Simulation summary

[r2SCAN+rVV10 with HSE06 band edges] RbTi2Br9 (P2/c), Sr_Rb (remark: further charges may be stable): zero-phonon transition energy for hole capture by the q = 0 defect = 1.84 eV, lattice relaxation energy for hole capture by the 0 charge state = 0.34 eV, avg. phonon energy (h⁺ capture at q = 0) = 29 meV, lower bound on the HR factor for hole capture at charge 0 = 11.8, ΔEb (classical, nonradiative hole capture, q = 0) = 1.65 eV, peak emission energy Eem for hole capture at charge 0 (if radiative) = 1.50 eV
[r2SCAN] Ruddlesden-Popper K3Cu2F7: minimum copper–fluorine bond distance d_min = 1.93 Å, minimum potassium–fluorine bond distance d_min = 2.62 Å
[r2SCAN] Fe11Si5 (Pm-3m), (110) surface, ending in Fe6Si2 over Fe5Si3: workfunction = 4.7 eV
[r2SCAN with HSE06 band edges] CaSc2S4 (Pnma), Cl on S's site, site 4c at 0.47 0.25 0.28, in the growth that favours it most: ΔEf(q = +1) with the Fermi energy at the VBM = -1.42 eV, ΔEf(q = 0) with the Fermi energy at the VBM = 0.82 eV
[r2SCAN with HSE06 band edges] Ca3SeS2 (P-3m1), S on Se's site, in the growth that favours it most: ΔEf(q = 0) with the Fermi energy at the VBM = -0.05 eV
[r2SCAN with HSE06 band edges] YAB (YAl3(BO3)4) (R32), Zr on Y's site: zero-phonon transition energy for hole capture by the q = 0 defect = 4.74 eV, lattice relaxation energy for hole capture by the 0 charge state = 1.06 eV, avg. phonon energy (h⁺ capture at q = 0) = 87 meV, lower bound on the HR factor for hole capture at charge 0 = 12.3, ΔEb (classical, nonradiative hole capture, q = 0) = 3.17 eV, peak emission energy Eem for hole capture at charge 0 (if radiative) = 3.68 eV
[r2SCAN+U] GdTixMn1−xO3 (x = 0.75) (Pnma), random substitutional alloy: E_mix = -35.3 meV per atom, symmetric Margules parameter W = -0.941 eV per shared site, net magnetic spin moment μ_spin = 1.05 μB/atom, density = 7.08 g/cm^3, unit-cell volume increase over the Vegard value = 1.3 %
[DD-RSH-CAM] La3MgAlS7 (P6_3), Mg_Al: ε(+1/−1) − Ev = 0.87 eV, Ec − ε(+1/−1) = 2.88 eV
[r2SCAN+rVV10] TlCaSeCl (R3m): calculated monolayer band gap = 3.03 eV, calculated Eg,dir (monolayer) = 3.39 eV
[r2SCAN] Fe3O4 (Imma), (110) slab, top layer a half layer of Fe, then Fe2O4: tensile surface stress τ averaged over in-plane directions = 0.7 N/m
[r2SCAN] SrAl2O4 (P21), (100) surface, ending in O over 2 O, from the bulk band edges: VBM depth below vacuum = 6.6 eV
[r2SCAN+rVV10 with HSE06 band edges] KNdS2 (R-3m), K_Nd, in the growth that favours it most (remark: further charges may be stable): formation energy for EF in the middle of the band gap = 0.70 eV
[r2SCAN+U] thortveitite-type Mn2V2O7, (010) slab, top layer Mn, then 2 O, from the bulk band edges: VBM depth below vacuum = 5.7 eV [experimental value: Mn2V2O7 (phase not stated): ionisation energy = 5.5 eV (n-type film, UPS)]
[r2SCAN+rVV10 with HSE06 band edges] AsSF (P2_1/m), As_S: 300 K emission peak width (FWHM) for capture of a CBM electron by the 0 charge state = 0.36 eV
[r2SCAN+rVV10 with HSE06 band edges] GeAsSe (C2/m), V_As: ε(+1/0) − Ev = 0.20 eV, Ec − ε(+1/0) = 0.88 eV, ε(0/−1) − Ev = 0.33 eV, Ec − ε(0/−1) = 0.75 eV
[r2SCAN] wurtzite GaN, interstitial Pt diffusion, q = 0: (0 0 1) in-plane migration barrier = 1.17 eV, activation barrier for 3D migration (upper bound) = 1.89 eV